GdNi2Al (space group Pmma) by r²SCAN (remark: the magnetic order is undecided) → net magnetic moment 0.00 μB per atom
MgCd$_{3}$Te$_{4}$ (space group Amm2), Ag substitutional on Mg (Ag$_\text{Mg}$) by the study of a defect (r²SCAN+rVV10, against HSE06's band edges, with one trapped carrier's self-interaction removed) → defect's formation energy in mid-gap, under the growth that favours it 0.30 eV
La$_{3}$N$_{2}$Cl$_{3}$ (space group Cmcm) by r²SCAN+rVV10 → depth of the self-trapped hole's level 0.62 eV, hole self-trapping energy 0.235 eV
Cu$_{4}$CdZnGe$_{2}$S$_{8}$ (space group P$\bar{4}$2m) by derived from a search for surface states (r²SCAN) → share of the crystal's semilocal gap that the face keeps 100 %
(001) Mn$_{11}$Pb$_{8}$ surface (space group Pnma) by RPBE → adsorption energy of S by RPBE -1.93 eV
Ba$_{3}$Si$_{2}$As$_{4}$ (space group C2/c) by r²SCAN → net magnetic moment 0.00 μB per atom
ZrSn(BO$_{3}$)$_{2}$ (space group R$\bar{3}$) by r²SCAN → density 4.47 g/cm³, energy above competing phases 71 meV/atom, cohesive energy 6.43 eV/atom
Ca6HfO8 (space group Fm-3m), Ca vacancy by r²SCAN, against HSE06's band edges → defect's deepest level, from the nearer band edge 1.63 eV
Ca$_{4}$BiO(BO$_{3}$)$_{3}$ (space group Cm) by HSE06 → calculated band gap 4.27 eV
Ca$_{8}$Mg$_{8}$(NO$_{4}$)(AsO$_{4}$)$_{7}$F$_{8}$ (space group C2) by r²SCANh → formation energy -2.65 eV per atom
(015) BaY$_{2}$NiO$_{5}$ surface (space group Immm) by r²SCAN → surface energy 1.07 J/m²
(331) Ru$_{2}$VGe surface (space group Fm$\bar{3}$m) by r²SCAN+rVV10 → work function 4.38 eV
Zr27BC27 (space group P3m1), no spin by r²SCAN → density 6.51 g/cm³, cohesive energy 7.58 eV/atom, states at Fermi level 0.17 per eV per atom
Mg$_{8}$BeZn$_{7}$Si$_{16}$As$_{32}$ (space group I$\bar{4}$) by r²SCANh → calculated band gap with spin-orbit coupling 1.84 eV, density 4.10 g/cm³, energy above competing phases 18 meV/atom
CaGeO3 perovskite (space group Pnma) by G₀W₀@r²SCAN, before the exciton → calculated band gap by G0W0, before the exciton 4.54 eV
Au(SeO$_{3}$)Br (space group P$\bar{1}$) by r²SCAN+rVV10 → volume 18.3 Å³ per atom
(20$\bar{1}$) Li$_{3}$CuMg$_{8}$In$_{4}$S$_{16}$ surface (space group Cm) by r²SCAN → surface energy 0.61 J/m²
U$_{2}$Ru$_{12}$Si$_{7}$ (space group P$\bar{6}$) by r²SCAN → density 10.18 g/cm³, energy above competing phases 15 meV/atom, cohesive energy 6.24 eV/atom, states at Fermi level 0.79 per eV per atom
Zn$_{2}$SnGeN$_{4}$ (space group Pmn2$_{1}$) by HSE06 → calculated least direct gap 1.95 eV, calculated band gap with spin-orbit coupling 1.95 eV
Hf$_{8}$Zr$_{7}$TcO$_{32}$ (space group P1) by r²SCAN (remark: the magnetic order is undecided) → net magnetic moment 0.06 μB per atom
Ga$_{2}$SbSe (space group I4$_{1}$/amd) by r²SCAN+rVV10 → volume 21.7 Å³ per atom
Pd$_{4}$Au (space group I4/m) by r²SCAN → largest atomic moment 0.33 μB, magnetisation 0.20 T, size of the spin polarisation at Fermi level 68 %, lead of parallel spins over the best other order 7 meV per magnetic atom
Cu2CdSnTe2S2 (space group Fmm2), (010) surface by r²SCAN+rVV10 → surface energy 0.43 J/m²
ReAl$_{31}$Sb$_{8}$As$_{24}$ (space group R3m) by r²SCAN+rVV10 → net magnetic moment 0.00 μB per atom